| Formula | Space group | System | Functional | Remark | Result | measured |
|---|---|---|---|---|---|---|
| Cs2NaAlP2 | Ibam | (010) surface plane | HSE06, as a correction to r2SCAN+rVV10 | - | ionization potential from the HSE06 hybrid functional 1.67 eV; HSE06 electron affinity of the most stable surface -0.59 eV | - |
| ordered MoSe0.5S1.5 | P3m1 | (0001) surface plane | HSE06, as a correction to r2SCAN+rVV10 | edges about 0.4 eV higher on a face of like energy | ionization potential from the HSE06 hybrid functional 5.54 eV; electron affinity (EA) from the HSE06 hybrid functional 4.40 eV | - |
| CdSbP | C2 | (001) surface plane | HSE06, as a correction to r2SCAN+rVV10 | - | ionization potential from the HSE06 hybrid functional 4.22 eV; HSE06 electron affinity of the most stable surface 3.54 eV | - |
| zircon scandium orthovanadate | - | (100) surface plane, atoms: as cut, against: InP | HSE06, as a correction to r2SCAN+rVV10 | - | ionization potential from the HSE06 hybrid functional 8.61 eV; electron affinity (EA) from the HSE06 hybrid functional 4.45 eV | - |
| CeNi(BO3)2 | R-3 | (10-14) surface plane, against: water | HSE06, as a correction to r2SCAN+U | - | ionization potential from the HSE06 hybrid functional 7.44 eV; electron affinity (EA) from the HSE06 hybrid functional 4.48 eV | - |
| CdAl4Sb4S | R3m | (11-20) surface plane | HSE06, as a correction to r2SCAN+rVV10 | - | ionization potential from the HSE06 hybrid functional 5.20 eV; electron affinity (EA) from the HSE06 hybrid functional 3.85 eV | - |
| beta-BiFeO3 | Pnma | (100) surface | HSE06, as a correction to r2SCAN+U+rVV10 | about 0.4 eV less on a face of like energy | ionization potential from the HSE06 hybrid functional 6.39 eV; HSE06 electron affinity of the most stable surface 3.45 eV | - |
| LaAg(CO3)2 | Pmc21 | (110) surface plane | HSE06, as a correction to r2SCAN+rVV10 | - | ionization potential from the HSE06 hybrid functional 4.79 eV; electron affinity (EA) from the HSE06 hybrid functional 0.50 eV | - |
| Cu3TaTe2Se2 | Cmm2 | (110) surface plane | HSE06, as a correction to r2SCAN+rVV10 | - | ionization potential from the HSE06 hybrid functional 4.70 eV; HSE06 electron affinity of the most stable surface 2.92 eV | - |
| zinc aluminate spinel | Fd-3m | (100) surface plane | HSE06, as a correction to r2SCAN+rVV10 | - | ionization potential from the HSE06 hybrid functional 7.32 eV; electron affinity (EA) from the HSE06 hybrid functional 1.27 eV | - |
| cinnabar cadmium(II) telluride | P3121 | (10-12) surface plane | HSE06, as a correction to r2SCAN+rVV10 | - | ionization potential from the HSE06 hybrid functional 5.65 eV; HSE06 electron affinity of the most stable surface 4.59 eV | CdTe (F-43m): ionisation energy = 5.78 eV; CdTe (zinc blende, F-43m): electron affinity = 4.3 eV |
| ordered Sn0.5Ge0.5O2 | Cmmm | (110) surface plane | HSE06, as a correction to r2SCAN+rVV10 | from the mean of two faces 0.4 eV apart; about 0.7 eV less on a face of like energy | ionization potential from the HSE06 hybrid functional 9.17 eV; HSE06 electron affinity of the most stable surface 6.16 eV | - |
| CdAsP | I212121 | (010) surface plane | HSE06, as a correction to r2SCAN+rVV10 | from the mean of two faces 0.3 eV apart; about 1.2 eV less on a face of like energy | ionization potential from the HSE06 hybrid functional 5.76 eV; HSE06 electron affinity of the most stable surface 4.56 eV | - |
| magnesium chromite | Fd-3m | (310) surface plane | HSE06, as a correction to r2SCAN+rVV10 | - | ionization potential from the HSE06 hybrid functional 6.52 eV; HSE06 electron affinity of the most stable surface 1.75 eV | - |
| KLiTe | P4/nmm | (001) surface plane | HSE06, as a correction to r2SCAN | - | ionization potential from the HSE06 hybrid functional 3.53 eV; electron affinity (EA) from the HSE06 hybrid functional 0.12 eV | - |
| Ba2SiTe2S2 | P21/m | (10-1) surface plane | HSE06, as a correction to r2SCAN+rVV10 | - | ionization potential from the HSE06 hybrid functional 4.43 eV; HSE06 electron affinity of the most stable surface 2.14 eV | - |
| Ca4ZnO5 | R-3m | (10-110) surface, against: CdTe | HSE06, as a correction to r2SCAN+rVV10 | - | ionization potential from the HSE06 hybrid functional 5.21 eV; electron affinity (EA) from the HSE06 hybrid functional 0.23 eV | - |
| chalcopyrite silver aluminum ditelluride | - | (110) surface plane | HSE06, as a correction to r2SCAN+rVV10 | - | ionization potential from the HSE06 hybrid functional 5.64 eV; HSE06 electron affinity of the most stable surface 3.33 eV | - |
| α-lithium aluminium oxide | - | (10-14) surface plane | HSE06, as a correction to r2SCAN+rVV10 | - | ionization potential from the HSE06 hybrid functional 7.02 eV; HSE06 electron affinity of the most stable surface -1.89 eV | - |
| beryllium telluride | F-43m | (110) surface plane | HSE06, as a correction to r2SCAN+rVV10 | - | ionization potential from the HSE06 hybrid functional 5.65 eV; electron affinity (EA) from the HSE06 hybrid functional 2.98 eV | - |
| zircon-type YAsO4 | I41/amd | (100) surface, atoms: as cut, against: GaAs | HSE06, as a correction to r2SCAN | - | ionization potential from the HSE06 hybrid functional 8.87 eV; electron affinity (EA) from the HSE06 hybrid functional 2.68 eV | - |
| Rb2Sn2O3 | R-3m | (0001) surface plane | HSE06, as a correction to r2SCAN+rVV10 | - | ionization potential from the HSE06 hybrid functional 2.60 eV; electron affinity (EA) from the HSE06 hybrid functional 1.05 eV | - |
| CuAlTeS | I212121 | (011) surface plane, against: CdTe | HSE06, as a correction to r2SCAN+rVV10 | from the mean of two faces 0.6 eV apart | ionization potential from the HSE06 hybrid functional 5.78 eV; electron affinity (EA) from the HSE06 hybrid functional 4.01 eV | - |
| Cu3ScSe3 | R-3 | (0001) surface plane, atoms: as cut | HSE06, as a correction to r2SCAN+rVV10 | - | ionization potential from the HSE06 hybrid functional 3.85 eV; electron affinity (EA) from the HSE06 hybrid functional 2.20 eV | - |